First-principles data

1. CoNi2 [Pnma]: r2SCAN largest atom-resolved magnetic moment 2.06 μB, J_s 1.24 T, Fermi-level spin polarization magnitude 69 %, magnetic energy difference ΔE = E_other − E_FM (lowest-energy other order) 98 meV per magnetic atom
2. F8MoV [#14]: r2SCAN+U+rVV10 (remark: the magnetic order is undecided) largest atom-resolved magnetic moment 1.53 μB, J_s 0.00 T, magnetic energy difference ΔE = E_other − E_FM (lowest-energy other order) 0.0 meV per magnetic atom
3. Co3Fe7O16Sb [#186]: r2SCAN+U largest atom-resolved magnetic moment 3.99 μB, J_s 1.02 T, magnetic energy difference ΔE = E_other − E_FM (lowest-energy other order) -71 meV per magnetic atom
4. CSn5 [#166]: r2SCAN largest atom-resolved magnetic moment 0.19 μB, J_s 0.00 T, Fermi-level spin polarization magnitude 0.00 %, magnetic energy difference ΔE = E_other − E_FM (lowest-energy other order) -9 meV per magnetic atom
5. CuI6ORu2 [#8]: r2SCAN+rVV10 (remark: the magnetic order is undecided) largest atom-resolved magnetic moment 0.55 μB, J_s 0.04 T, Fermi-level spin polarization magnitude 76 %, magnetic energy difference ΔE = E_other − E_FM (lowest-energy other order) -1 meV per magnetic atom
6. Co4NiIr5 [P2/m]: r2SCAN largest atom-resolved magnetic moment 2.06 μB, J_s 0.91 T, Fermi-level spin polarization magnitude 16 %, magnetic energy difference ΔE = E_other − E_FM (lowest-energy other order) 6.4 meV per magnetic atom
7. GeSc3 [#62]: r2SCAN largest atom-resolved magnetic moment 0.35 μB, J_s 0.00 T, Fermi-level spin polarization magnitude 0.00 %, magnetic energy difference ΔE = E_other − E_FM (lowest-energy other order) -4 meV per magnetic atom
8. Zn2InCrS5 [Pc]: r2SCAN+rVV10 (remark: the magnetic order is undecided) largest atom-resolved magnetic moment 2.88 μB, J_s 0.19 T, magnetic energy difference ΔE = E_other − E_FM (lowest-energy other order) 0.0 meV per magnetic atom
9. BCrF6 [#2]: r2SCAN+U largest atom-resolved magnetic moment 2.39 μB, J_s 0.00 T, magnetic energy difference ΔE = E_other − E_FM (lowest-energy other order) -9 meV per magnetic atom
10. CoFe14GaGe4 [#82]: r2SCAN largest atom-resolved magnetic moment 2.79 μB, J_s 1.78 T, Fermi-level spin polarization magnitude 50 %, magnetic energy difference ΔE = E_other − E_FM (lowest-energy other order) 43 meV per magnetic atom
11. Cu2O5V [#12]: r2SCAN largest atom-resolved magnetic moment 0.80 μB, J_s 0.00 T, magnetic energy difference ΔE = E_other − E_FM (lowest-energy other order) -20 meV per magnetic atom
12. Fe3VZr2 [#194]: PBEsol largest atom-resolved magnetic moment 1.13 μB, J_s 0.00 T, Fermi-level spin polarization magnitude 0.00 %, magnetic energy difference ΔE = E_other − E_FM (lowest-energy other order) -8 meV per magnetic atom